{"formula": "Ti(10-10)/HgCdTe2(001) [zincblende (100)]", "xc": "r2SCAN+rVV10", "shortest distance across [Å]": 2.75, "interface dipole [eV]": -0.570}
{"formula": "TiSi(001)/cubic C(111), fit 4", "xc": "r2SCAN+rVV10", "shortest distance across [Å]": 1.98}
{"formula": "Ag(100)/ZnAl2O4(100), fit 3", "xc": "r2SCAN+rVV10", "shortest distance across [Å]": 2.27, "interface dipole [eV]": -1.76}
{"formula": "Pt(110)/CdTe(110)", "xc": "r2SCAN+rVV10", "shortest distance across [Å]": 2.59, "interface dipole [eV]": 0.941}
{"formula": "Au(100)/CuGaO2(01-12)", "xc": "r2SCAN+rVV10", "shortest distance across [Å]": 2.72, "interface dipole [eV]": 0.448}
{"formula": "R-3c AlF3(0001) on P63/mmc WSe2(0001), fit 2", "xc": "r2SCAN+rVV10", "shortest distance across [Å]": 3.09, "interface dipole [eV]": -0.0644}
{"formula": "Pm-3m PdCu3(111) on Fd-3m C(111)", "xc": "r2SCAN+rVV10", "shortest distance across [Å]": 2.02}
{"formula": "Mo3B2(100)/MgB7(010)", "xc": "r2SCAN+rVV10", "shortest distance across [Å]": 1.89, "interface dipole [eV]": 1.34}
{"formula": "HfTe3(001)/monoclinic HfO2(111)", "xc": "r2SCAN+rVV10", "shortest distance across [Å]": 3.19, "interface dipole [eV]": -0.850}
{"formula": "rhombohedral LaAlO3(01-12)/SrWO4(001)", "xc": "r2SCAN+rVV10", "shortest distance across [Å]": 2.38}
{"formula": "V2AlC(0001)/InF3(01-12), fit 2", "xc": "r2SCAN+rVV10", "shortest distance across [Å]": 1.79, "interface dipole [eV]": 0.0305}
{"formula": "HfSi(110)/c-BN(110), fit 2", "xc": "r2SCAN+rVV10", "shortest distance across [Å]": 2.00, "interface dipole [eV]": -0.677}